DFT results

ThNi2Sn2 [#129] was studied in r²SCAN, where its cell volume per atom equals 19.7 Å3/atom.